DFT results

1. 4H-SiC [P63mc], interstitial C next to interstitial H, net spin 0 μB at charge +1 and 1 μB at charge 0: DD-r2SCAN (remark: such values missed their lab check) photoluminescence linewidth at 0 K for recombination of a conduction-band electron with the defect in charge state +1 0.49 eV, emission FWHM at 0 K for hole capture in charge state 0 0.47 eV